Simulation summary

formula, space group, case, functional, remark, WF [eV], measured
NiSi2(3 3 5) surface, -, "fluorite structure, unreconstructed, vicinal to (111), terraces terminated by a complete Si-Ni-Si trilayer, second most stable edge termination in PBEsol at mid-range chemical potentials, lowest-coordinated atom 5-fold Si, Si excess of 1 per period relative to bulk plus terraces", GGA-PBEsol, not checked against measurements, 4.65, -
Ru(4-1-30) surface, P6_3/mmc, "unreconstructed stepped surface, (10-10) terraces with closely spaced top two planes, PBEsol minimum-energy edge termination with 7-fold coordinated Ru as its least coordinated atom", r2SCAN+rVV10 on rescaled PBEsol geometries, "not checked against measurements; run without spin, though a magnetic state lies lower", 4.65, "Ru (hcp, P63/mmc): work function 4.71 eV (298 K)"
Pt2Si(1 0 1) surface, I4/mmm, "outer planes as cut: Pt/Pt/Si/Pt at depths of 0.0/1.7/2.5/3.3 Å, axes: 4.0 × 4.0 × 6.0 Å", r2SCAN+rVV10//rev-vdW-DF2, not checked against measurements, 4.47, Pt2Si (I4/mmm): work function 5.6 eV (approximate mid-value of reported values)
Rh2Si(1 0 0) surface, Pnma, "outer planes as cut: Rh/Si/Si/Rh at depths of 0.0/0.3/0.7/1.0 Å, axes: 5.5 × 3.9 × 7.4 Å", optB88-vdW//rev-vdW-DF2, not checked against measurements, 4.91, -
RuAl, Pm-3m, "(3 3 -1) facet, unreconstructed stepped surface with (110) terraces, edge termination favoured by PBEsol at midpoint chemical potentials, minimum coordination number 7 (on Al), Al-enriched by 0.5 atoms per period vs. bulk and terraces", r2SCAN+rVV10 on rescaled PBEsol geometries, not checked against measurements, 4.75, -
Ir, Fm-3m, "(11 -1 1) facet, miscut from (100), without reconstruction", GGA-PBEsol, not checked against measurements, 5.58, -
Co(0001) with Mo in a quarter of its top layer, -, -, RPBE, the added element's arrangement is assumed, 4.81, -
two layers of pseudomorphic Ta on Mo(110), -, -, RPBE, the added element's arrangement is assumed, 4.84, -